Calculated properties

When the hydrogen interstitial in SrCF (C2/m) is calculated with DFT-HSE06, the (+1/−1) transition level above the valence band is 3.39 eV and the (+1/−1) transition level below the conduction band is 1.62 eV.